{"formula": "rhombohedral Hg2Zn4S5Se", "sg": "R3m", "case": "+2% (0001) biaxial strain", "xc": "r²SCAN+D3(BJ)+SOC", "computed direct gap E_g,dir [eV]": 0.931}
{"formula": "GaB3N4", "sg": "P-43m", "xc": "LDA", "atomic volume [Å^3/atom]": 7.1}